DFT results

tetragonal NbNiAl2(100) surface (I-4m2, #119), 5.7 Å slab by PBE => electronic density of states near the Fermi level (within about 0.2 eV) 0.753 states/eV per atom
orthorhombic Ta3As2P(010) surface (Imm2, #44), 15.2 Å slab by PBEsol => electronic density of states near the Fermi level (within about 0.2 eV) 0.349 states/eV per atom
tetragonal PbRuO4(100) surface (P-42_1m, #113), 9.5 Å slab by LDA => electronic density of states near the Fermi level (within about 0.2 eV) 0.438 states/eV per atom
Cu3Sn (P63/mmc), (0001) surface, 6.5 Å film by WC => electronic density of states near the Fermi level (within about 0.2 eV) 0.409 states/eV per atom
rhombohedral InGaNAs (R3m, #160) by LDA => electronic density of states near the Fermi level (within about 0.2 eV) 0.101 states/eV per atom
BeTiB (P-6m2) by PBEsol => electronic density of states near the Fermi level (within about 0.2 eV) 0.401 states/eV per atom, mean Fermi speed 4.803 10⁵ m/s
monoclinic TaTiAl8(110) surface (P2/m, #10), 7.6 Å slab by PBE => electronic density of states near the Fermi level (within about 0.2 eV) 0.564 states/eV per atom
orthorhombic Ta2NbSi6(001) surface (C222, #21), 6.6 Å slab by PBE => electronic density of states near the Fermi level (within about 0.2 eV) 0.868 states/eV per atom